Simulation summary

- gas-phase dissociative electron attachment e⁻ + Ni(Me-amd)2 → Ni(Me-amd) + Me-amd⁻, Me-amd: N,N'-dimethylacetamidinato: r2SCAN-D4//ωB97X-D3(BJ) (remark: not checked against measurements) E_th (thermochemical, 0 K) 2.29 eV
- the gas-phase dissociative ionization e⁻ + WO2(NMe2)2 → WO2(NMe2) + NMe2⁺ (rearranged) + 2 e⁻: PBE0-D3(BJ)//ωB97X-D3(BJ) (remark: not checked against measurements) E_th (thermochemical, 0 K) 9.66 eV
- gas-phase dissociative ionization e⁻ + BMe2(dmae) → BMe2 + dmae⁺ (rearranged) + 2 e⁻, dmae: 2-dimethylaminoethoxo: PBE0-D3(BJ)//ωB97X-D3(BJ) (remark: not checked against measurements) E_th (thermochemical, 0 K) 10.49 eV
- gas-phase dissociative ionization e⁻ + LaCl2(OEt) → LaCl(OEt) + Cl⁺ + 2 e⁻: r2SCAN-D4//ωB97X-D3(BJ) (remark: not checked against measurements) E_th (thermochemical, 0 K) 18.28 eV